Simulation summary

r2SCAN meta-GGA run on Ti2Mn3Te4 (Cm) (remark: doubtful: it includes the strain energy of another functional's geometry) finished: ΔH_mix relative to Ti5Te4 (I4/m) and Mn5Te4 (I4/m) = -161.2 meV per atom